Calculated properties

According to DFT (r2SCAN), wurtzite AlN with 8.33% La on the cation sublattice ((0001) layer biaxially strained by +1%, one Al44La4N48 quasirandom cell, no configurational averaging) (remark: not checked against measurements) has a cell length a of 3.216 Å and a cell parameter c of 5.049 Å.
At the r2SCAN+rVV10 level, a 2-atom Cu cluster on hydroxylated monoclinic HfO2(-111), with 2.3 terminal OH and 2.3 bridging OH per nm² (most stable flat-lying geometry) shows a shortest Cu-Cu distance in the cluster of 2.27 Å, a shortest adsorbate–O(surface) distance of 2.01 Å, a Q_Bader of the cluster of 0.15 e, a net Hirshfeld spin moment of the cluster of 0.0 μB and an E_adh (vs. isolated cluster at its as-adsorbed geometry, positive if bound) of 2.79 eV.
At the ωB97M-V//ωB97X-D3(BJ) level, the gas-phase dissociative electron attachment e⁻ + GaMe2(CH2Ph) → GaMe2⁻ + CH2Ph (remark: not checked against measurements) shows a thermodynamic energy threshold E_thr at 0 K of 1.76 eV.
According to LAK on r2SCAN geometries, an O atom (bonded to 2 In, 1 Ga and 1 Zn; 3.04 Å from the defect) at an O vacancy holding one H (charge +1; as H on metal; the missing O was bonded to 1 Ga and 2 Zn; nearest metals Ga at 1.7 Å, Zn at 2.0 Å, Ga at 3.0 Å, Zn at 3.1 Å and Ga at 3.7 Å) in amorphous InGaZnO4 of low density (5.53 g/cm³) (remark: such values missed their lab check; a learned potential made the glass; the sign means little, as η is near 1) has a C_Q(¹⁷O) of -3.56 MHz.
According to harmonic transition-state theory on rev-vdW-DF2, H loss from CHNH2* to give CNH2* and H* on the N-terminated (10-11) facet of epsilon-TaN (remark: this method missed its lab check on barriers) has a log10 of the forward rate constant in s⁻¹ at 200 °C of 4.2, a log10 of the forward rate constant in s⁻¹ at 300 °C of 5.7, a log10 of the forward rate constant in s⁻¹ at 400 °C of 6.8 and a base-10 logarithm of the per-site reverse rate constant in s⁻¹ at 300 °C and unit coverages of 2.2.
According to r2SCAN+rVV10, a wurtzite ZnO (11-20) slab model (space group P63mc, 11 cation layers, no substrate) (before adsorption) (remark: not checked against measurements) has a ⟨d_M–O⟩ for surface μ_3-O of 1.89 Å and an average Bader charge on surface O atoms bonded to 3 cations of -1.21 e.
According to HSE06-D3(BJ)//r2SCAN+rVV10, the reaction Ge2H6 → GeH2(GeH3)* + H* (opening one of the surface's Si-Si bonds) on Si(100)-(2×1), with one H on each dimer atom (1.18 nm² cell) (remark: r2SCAN+rVV10 missed its lab check on barriers) has an activation barrier from the adsorbed state of 2.23 eV and a transition-state level, with the zero of energy at the separated reactants of 1.69 eV.
According to ωB97X-D3(BJ), gaseous GaMe2(SMe)⁻ (doublet, anion of: (methanethiolato)dimethylgallium) has a distance from central Ga to ligand C of 2.031 Å, a Ga–S distance of 2.333 Å, a θ_C-Ga-C of 113 °, a smallest C–Ga–S bond angle of 105 ° and a maximum C-Ga-S angle of 107 °.